DFT results

Compound & Space group & Case & Method & Remark & Result \\
\hline
clean Pt(111) & - & Cl atom (bonded to 3 Pt of the surface) of the adsorbed product of the step HfCl4 → HfCl3* + Cl*, coverage = 0.94/nm2 & r2SCAN+rVV10 & the program warned about the relaxation's electronic state; the product may have lower forms & shortest Cl–Pt bond length to the surface 2.45 angstrom; longest Cl–Pt(surf) bond length 2.48 angstrom; height relative to the topmost heavy atom of the surface before adsorption 1.8 angstrom \\
the L12 Al3Sc(111) / 11.5 C atoms per nm² / L12 Al3Sc(111) junction & - & listed from the bottom up, close-packed rows parallel, the two leads aligned & r2SCAN & this method missed its lab check; an idealized interface & minimum work of separation 2.33 J/m² \\
CFO* → CF* + O* on Ir(211) & - & - & r2SCAN+rVV10//rev-vdW-DF2 & not checked against measurements & surface reaction energy ΔE, each adsorbate in its own cell -0.09 eV \\
TaN(001)/a-HfO$_{2}$/TaN(001) stack with 4.8 extra O atoms per nm² & - & O atom (bonded to 3 Hf at 2.09 to 2.15 Å; 1.9 Å from the defect's centre; 4.3 Å into the amorphous HfO2 from the electrode's outer plane) at an O vacancy (3.8 Å into the amorphous HfO2 from the electrode's outer plane) in a stack & LAK ΔSCF on r2SCAN geometries & atoms' shifts narrowly missed their lab check; one small model of the interface; the stack has a lower, rebuilt form; the oxide's binding energies are probably too high & O 1s binding energy relative to the Fermi level, calibrated to one measured line 531.83 eV \\
wurtzite GaN & P63mc & Ca on Ga's site next to a vacancy of N, net spin 1 μB at charge +1 and 0 μB at charge 0 & DD-r2SCAN + one-dimensional multiphonon theory with HSE06 coupling & from an extrapolated curve; such values missed their lab check badly, and real capture can be far faster & hole capture cross section by direct multiphonon emission at room temperature for the defect in charge state 0 4.1e-15 cm² \\
the gas-phase dissociative ionization e⁻ + SnMe2(CF3) → SnMe2 + CF3⁺ + 2 e⁻ & - & - & PBE0-D3(BJ)//ωB97X-D3(BJ) & not checked against measurements & thermochemical threshold at 0 K 10.75 eV \\
cubic C & Fd$\bar{3}$m & Cu interstitial at the (111) coherent twin boundary, defect charge of +1 & PBEsol on r2SCAN geometries & not checked against measurements & minimum segregation energy over the fault sites (E$_{seg}$ < 0 when bound) -1.123 eV \\
an isolated pair of neutral F and Ne atoms & - & lowest electronic state found, classical scattering by the repulsive part of the potential, by centre-of-mass energy & scalar-relativistic PBE0 & not checked against measurements & transport cross section at 100 eV 1.61 Å²; transport cross section at 300 eV 0.860 Å²; transport cross section at 1000 eV 0.382 Å²; transport cross section at 3000 eV 0.143 Å² \\
non-crystalline SiO$_{2}$ with 4.1 surface OH groups per square nanometer & - & tricarbonyl(cycloheptatriene)molybdenum adsorbed on a full inhibitor layer of trimethoxy(propyl)silane (bound by Si(nPr)(OMe)3 + H* → SiC5H13O2* + CH4O; 2.8 per nm²), cell footprint 1.45 nm², gas pressure set to 10 Pa & transition-state theory on rev-vdW-DF2//r2SCAN+rVV10 & not checked against measurements; one patch of a glass that a learned potential made; the slab has a lower form; with estimated vibrations & log₁₀ of the equilibrium fractional surface coverage of the undissociated molecule at 250 °C, reactions excluded -9.6 \\
wurtzite AlN & P63mc & Mg on Al's site, charge 0, spin 1/2, about C3v symmetry, nucleus: Al with 4 N at 1.89 to 1.90 Å, 4.24 Å from the atom with the most spin, mean of 6 alike & r2SCAN on HSE06 geometries & - & ²⁷Al quadrupolar coupling constant 1.43 MHz; integrated spin magnetization in the atom's Voronoi volume 0.001 electrons \\
the reaction SiH3I* → SiH2I* + H* on Cu(111) & - & - & optB88-vdW//rev-vdW-DF2 & not checked against measurements & surface reaction energy ΔE, each adsorbate in its own cell -0.69 eV \\
a-InGaZnO$_{4}$ obtained at a quenching rate of 270 K ps⁻¹ & - & O atom (neighbours Ga at 1.91 Å (which has 4 O), Zn at 1.97 Å (4 O), Zn at 2.05 Å (5 O), In at 2.63 Å (6 O); 1.75 Å from the defect) at an O vacancy (charge +2; the missing O was bonded to 1 In, 1 Ga and 1 Zn; nearest metals Ga at 1.7 Å, Zn at 2.4 Å, In at 2.9 Å, Zn at 3.1 Å and In at 3.6 Å) & HSE06 on r2SCAN geometries & such values missed their lab check; a learned potential made the glass; the structure isn't a minimum in HSE06 & electric quadrupole coupling constant C_Q of the O-17 nucleus -5.18 MHz; η (EFG) 0.63 \\
gas-phase formation of SiHCl$_{3}$ and Al(CH$_{3}$)$_{2}$Cl from SiCl$_{4}$ and AlH(CH$_{3}$)$_{2}$ via ligand exchange & - & - & ωB97X-D3(BJ) & - & ΔS$_{rxn}$ at 298 K and 1 bar 15.0 J/(mol K); ZPE correction to ΔH$_{rxn}$ 6.2 kJ/mol \\
a shorted capacitor of wurtzite Al0.67Sc0.33N (0001) between Al(111) electrodes & - & 8 cation planes thick, ordered alloy with zigzag chains of the rarer cation, fcc Al strained to fit the film, abrupt single-domain model, with 2/3 N added for each outermost cation at its top interface & LDA on r2SCAN+rVV10 geometries & not checked against measurements; an electrode reconstructed; such voltages were far off in lab checks, mostly with the wrong sign & V$_{bi}$ at D = 0 (top electron barrier minus bottom) -0.03 V \\
Ga$_{2}$O$_{3}$ (amorphous) & - & O atom (bonded to 3 Ga; 2.41 Å from the defect) at interstitial H (charge -1; as H on metal; nearest metals Ga at 1.5 Å, Ga at 2.3 Å, Ga at 3.0 Å, Ga at 3.4 Å and Ga at 3.5 Å) & HSE06 on r2SCAN geometries & such values missed their lab check; a learned potential made the glass; usually not the lowest form at this charge; includes a lasting rearrangement of the glass & electric quadrupole coupling constant C_Q of the O-17 nucleus 6.76 MHz \\
gaseous SnMe3(OSiMe3) & - & name: trimethyl(trimethylsiloxo)tin & PBE0-D3(BJ)//ωB97X-D3(BJ) & not checked against measurements; the ion is at best metastable & adiabatic electron affinity EA_ad -0.19 eV; vertical detachment energy of the anion 1.57 eV \\
tetragonal (P42/nmc) Hf$_{0.5}$Zr$_{0.5}$O$_{2}$ doped with 6.25 at.% Ge (cation basis) & - & epitaxially strained to the (001) plane of the polar phase at +1% biaxial strain, in its own lowest-energy orientation, single Hf$_{15}$Zr$_{15}$Ge$_{2}$O$_{64}$ SQS & r2SCAN+rVV10 & the tetragonal cell is distorted, and is tetragonal only on average & Ge effective coordination number 4.0; mean Ge bond length 1.784 angstrom; Hf effective coordination number 6.1; mean Hf bond length 2.112 angstrom; Zr effective coordination number 6.4; mean Zr bond length 2.141 angstrom \\
gaseous TaClBr⁻ & - & triplet, anion of: bromochlorotantalum & PBE0-D3(BJ)//ωB97X-D3(BJ) & the singlet is spin-contaminated, so the true gap is probably about twice this; a ground state's spin is unsure & E$_{el}$(S = 0) − E$_{el}$(S = 1) 0.20 eV \\
Cu2O(100) with 5.6 bridging OH per nm² (a model of copper's native oxide) & - & reaction [C4H9O3P]H* + HfCl4 → [C4H9O3P]HfCl3* + HCl at a full inhibitor layer of butylphosphonic acid (bound by BuPO3H2 + OH* → PC4H10O3* + H2O; 5.6 per nm²), 1.43 nm² cell & r2SCAN+rVV10 & not checked against measurements; from a constrained structure, not a true saddle & E$_{TS}$ relative to the separated reactants 4.09 eV; energy barrier with respect to the adsorbed state 4.41 eV \\
Mg-doped wurtzite ZnO with Mg on 16.7% of cation sites & - & (0001)-oriented film at +1% biaxial strain, single Zn$_{40}$Mg$_{8}$O$_{48}$ special quasirandom structure, lowest unconstrained polarization-switching path found for 48 formula units & HSE06 on r2SCAN+rVV10 geometries & not checked against measurements & polarization switching barrier 53.1 meV per formula unit \\
fluorine incorporated in place of oxygen in an amorphous In-Zn-O network (In-to-Zn ratio of 5 to 1) & - & O site, original bond lengths 2.07 Å (Zn) and 2.16, 2.19, 2.33 Å (In), Fermi energy at the CBM, relative to ½F$_{2}$ and ½O$_{2}$ & HSE06 & a learned potential made the glass; not checked against measurements; one site in one model & E$_{f}$ (q = +1) -1.41 eV \\
cleavage of hydrogen from surface-bound SiHBr, with SiBr and H both staying adsorbed, on TaSi$_{2}$(10$\bar{1}$2) terminated by silicon & - & - & harmonic transition-state theory on RPBE//rev-vdW-DF2 & the surface itself rearranges & log10 of the rate constant of the forward reaction in s⁻¹ at 200 °C 13.0; log10 of the rate constant of the forward reaction in s⁻¹ at 300 °C 13.0; log10 of the rate constant of the forward reaction in s⁻¹ at 400 °C 13.1 \\
Ru & Fm-3m & Ti on Ru's site at the coherent twin boundary on (111) & r2SCAN & not checked against measurements & segregation energy at the site closest to the fault plane (negative = bound) 0.005 eV; ΔE$_{seg}$ (most favorable site near the fault, negative = segregation favored) -0.078 eV \\
indium zinc oxide (amorphous, 1 In per 5 Zn) & - & Zn atom (bonded to 4 O; to 5 O without the defect; 3.17 Å from the defect) at interstitial H (charge -1; as a hydroxyl; nearest metals Zn at 2.4 Å, Zn at 2.5 Å, Zn at 2.5 Å, Zn at 2.6 Å and Zn at 2.7 Å) & r2SCAN & such values missed their lab check; a learned potential made the glass; metals trap two of the electrons, and in HSE06 such forms are almost never as stable as charge +1; includes a lasting rearrangement of the glass & ⁶⁷Zn quadrupolar coupling constant C_Q 18.7 MHz; η (EFG) 0.76 \\
gaseous InMe(iBu)⁻ & - & singlet, anion of: isobutyl(methyl)indium & ωB97X-D3(BJ) & - & ZPE correction 4.169 eV \\
Si0.5Ge0.5(100)-(2×1), with one Cl on each dimer atom & - & etch step Cl2(g) → 2 Cl (together on the site's own Si), with the surface's Ge-Si (the named bond) and Si-Cl parted (the first reaction of Cl2 near the Si-Ge back bond of (*Ge)(*Si)SiCl2; once the site has reacted with 1 Cl2), 1.22 nm² cell & HSE06-D3(BJ)//r2SCAN+rVV10 with a ωB97M-V cluster correction & r2SCAN+rVV10 missed its lab check on barriers; a higher saddle may lie on the way; another bond may react more easily; includes the strain of a crowded layer; one random arrangement of the alloy & reaction barrier with respect to the adsorbed reactant 1.18 eV; transition state energy with respect to the separated reactants 0.97 eV; reverse activation barrier, E$_{a}$,rev 3.30 eV; overall activation energy, taken as the largest climb from any state to a later one 1.18 eV \\
tetragonal-phase (P4mm) BaTiO$_{3}$(001) with SrO-terminated SrRuO$_{3}$(001) top and bottom contacts shorted together & - & 13 cation planes thick, ending in TiO2, cubic perovskite SrRuO3 strained to fit the film, abrupt single-domain model, planes counted from the interface that the polarization points away from & r2SCAN+rVV10 & not checked against measurements & mean net Bader charge on the cations of cation layer 1 2.30 e; mean net Bader charge on the cations of cation layer 2 1.56 e; mean net Bader charge on the cations of cation layer 3 2.30 e; mean net Bader charge on the cations of cation layer 4 1.56 e; mean net Bader charge on the cations of cation layer 5 2.30 e; mean net Bader charge on the cations of cation layer 6 1.56 e \\
non-crystalline In–Ga–Zn oxide with [In]:[Ga]:[Zn] = 1:3:2 & - & O atom (bonded to 1 In, 2 Ga and 1 Zn at 1.90 to 2.24 Å), quenched, defect-free, sample ID 2 & r2SCAN & such values missed their lab check; a learned potential made the glass; the sign means little, as η is near 1 & electric quadrupole coupling constant C_Q of the O-17 nucleus -2.30 MHz; η (EFG) 0.91 \\
suspended 6-cation-layer-thick membrane cut parallel to the (101) plane of polar orthorhombic HfO$_{2}$ (Pmn2_1) & - & indexed on a 3.4 × 5.1 × 3.8 Å cell, 1×2 cell, with 1 × (O²⁻ added on the positive face and O²⁻ taken off on the negative face) per 52 Å² cell & LDA on r2SCAN+rVV10 geometries & not checked against measurements; includes the effect of the field from its faces' net charge; it may have no barrier to the lower form; only metastable & surface excess energy per unit area relative to the parent crystal, averaged over both sides 2.104 J/m²; ΔE vs. bulk monoclinic (P21/c) 673.1 meV per cation \\
gallium zinc oxide (amorphous, 1 Ga per 5 Zn) & - & Ga atom (neighbours O at 1.82, 1.84 and 1.84 Å; nearest metal Zn at 2.88 Å; 1.71 Å from the defect) with the most spin in its sphere at an O vacancy (charge +1; the missing O was bonded to 1 Ga and 3 Zn; nearest metals Ga at 1.7 Å, Zn at 1.9 Å, Zn at 2.2 Å, Zn at 2.7 Å and Zn at 3.3 Å) & r2SCAN & not checked against measurements; a learned potential made the glass; the structure isn't a minimum in HSE06; this method's Ga and In couplings were 30 to 70% too small in two measured radicals; the isotropic part lacks core polarization; this form is never the stable one in HSE06 & isotropic average Tr(A)/3 of the ⁶⁹Ga hyperfine tensor 454 MHz; ⁶⁹Ga principal HFCC (smallest in magnitude) 406 MHz; ⁶⁹Ga HFC tensor principal value of intermediate magnitude 411 MHz; ⁶⁹Ga HFC tensor principal value of greatest magnitude 544 MHz \\
gallium zinc oxide (amorphous, 5 Ga per 1 Zn) & - & O atom (bonded to 3 Ga; 2.95 Å from the defect) at interstitial H (charge -1; as a hydroxyl; nearest metals Ga at 2.5 Å, Ga at 2.6 Å, Ga at 2.6 Å, Ga at 2.7 Å and Ga at 2.8 Å) & r2SCAN & not checked against measurements; a learned potential made the glass; metals trap two of the electrons, and in HSE06 such forms are almost never as stable as charge +1; without the cell's charged background, about 0.2 eV higher per unit of positive charge; with the core hole its sign may differ & O 1s binding energy shift in the initial-state approximation, relative to the O mean in the pristine film 0.70 eV; O 1s binding energy shift without final-state effects, relative to the same atom in the absence of the defect 0.57 eV \\
amorphous phase of Nb$_{2}$O$_{5}$ & - & reaction Nb-O + H2O → Nb-OH + H-O of one molecule with one Nb-O bond, attack at the Nb of one NbO6 unit, 2 Å bond taken as typical, leaving O shared by 2 Nb with a bridging angle of 163° & rev-vdW-DF2 on r2SCAN+rVV10 geometries & the same calculation in r2SCAN+rVV10 missed its lab check on reaction energies; a learned potential made the glass; other bonds change too; the search is unsure in glasses with a metal; the attacked bond doesn't fully break & energy of the product minus that of the free molecule plus the empty glass 0.30 eV \\